Computed values

Calculations on the point defect Vac_Zr (q = 0) in ZrAlB4 [Pmmm, #47] (24-atom host supercell) with PBE yield an average outward displacement of the defect's nearest neighbors of -0.025 Å and a maximum host-atom displacement of 0.058 Å.

Calculations on the point defect Zn_Cu in NiCuSi [F-43m, #216] (site fraction 1/8) with optB88-vdW yield a density of states within about 0.4 eV of the Fermi energy of 0.454 states/eV per atom.

With HSE06@PBE, we obtain for the point defect C_Zr (q = 0) in ZrSiC2 [R3m, #160] (28-atom supercell, +3.6% in-plane biaxial strain, (0001)-oriented in the ordered crystal's frame) a theoretical occupied-unoccupied gap of 0.884 eV.

With r2SCAN, we obtain for the (100) facet of HfO2 [Pca21, #29] (7.9 Å thick film) (remark: doubtful: it includes the strain energy of another functional's geometry) a surface formation energy of 1.54 J/m^2.